Computed values

[DFT-PBE] Ba6Sr6Pb4S3O (Fmm2) (remark: doubtful: the cell and its end members may not have kept one structure): ΔE_mix vs. P-4m2 Ba3Sr3Pb2O2 and P-4m2 Ba3Sr3Pb2S2 = 7.572 meV/atom